Compound	Space group	System	Functional	Remark	Result
Ta2Si4C5	R-3m, No. 166	-	DFT (r2SCAN)	doubtful: it includes the strain energy of another functional's geometry	ΔH_f -0.08 eV atom⁻¹
SrCaAsI	Pmm2, No. 25	-	DFT-PBEsol	-	hole effective mass (harmonic mean over directions) 0.848 m_e
Ca2TiSnO6	P4/mmm, No. 123	-	rigid-ion Morse (force field)	-	bulk modulus B_0 168 GPa
Zr3VS8	P2/m, No. 10	-	PBE+D3(BJ)	-	DOS within ~0.4 eV of E_F 0.308 states/eV per atom; spin polarization P close to the Fermi level 74.55 %; max. atomic spin moment m_s 1.038 μ_B
Mo4AlC3	P63/mmc, No. 194	-	PET-OMat-S (machine-learned potential)	-	cell volume per atom 12.0 Å3/atom
MnFeCo2Ni4	Pmm2	-1% uniaxial strain along [100]	MEAM (force field)	-	cell volume per atom 11.2 Å3/atom
Be3B2O6	P42/mnm	-	DFT-PBEsol	-	cell length a 4.337 Å; c-axis length 8.082 Å; density ρ 3.160 g/cm^3; average distance from each atom to its closest neighbor 1.541 Å; shortest O–X distance (X in the first shell) 1.457 Å; maximum first-shell bond length around oxygen 1.468 Å
Na4SnO3	Cc	-1.6% biaxial strain in the (100) plane	GLLB-SC	-	average electron effective mass 1.42 m_e
TaNbCrC3	Imm2, No. 44	-	PET-OMat-S (machine-learned potential)	-	softest optical mode frequency at q = 0 (negative if unstable) 97.26 cm^-1
GdErV2O8	I-4m2, No. 119	+3.6% [110]/[001] shear strain	CHGNet 0.3.0 (machine-learned potential)	-	strain energy 1.608 meV atom⁻¹; σ_shear 1.009 GPa
Ru2HgSi	P4/mmm, No. 123	-	revPBE	-	DOS within ~0.2 eV of E_F 1.065 states/eV per atom; mean Fermi speed 3.167 10⁵ m/s
Hf2TiMoN4	R3m, No. 160	-	PET-OMAD-S (machine-learned potential)	-	ΔH_f -1.51 eV atom⁻¹
Al2B2N3Sb	P3m1	at 10 GPa	RPBE	-	DOS within ~0.2 eV of E_F 0.164 states/eV per atom
ScTaAg2Ga2	Pmc21, No. 26	-	DFT (r2SCAN)	-	density ρ 9.287 g/cm^3; average distance from each atom to its closest neighbor 2.611 Å; cell length a 4.024 Å; lattice parameter b 7.919 Å; c-axis length 6.522 Å; first-shell ⟨d⟩ at the Ag site 2.832 Å
α-VSO5	P4/n	spins alternating (100) planes	DFT-PBEsol	-	calculated bandgap energy 0.75 eV
Y6InAlN8	C2/m	-0.75% uniaxial strain along [100]	PET-OMAD-S (machine-learned potential)	-	softest optical mode frequency at q = 0 (negative if unstable) -63.16 cm^-1